Simulation summary

Task: estimate the WC result for Mn2CuGaN [P4/mmm, tetragonal] (remark: not the ground state).
Answer: calculated band gap 0.00 eV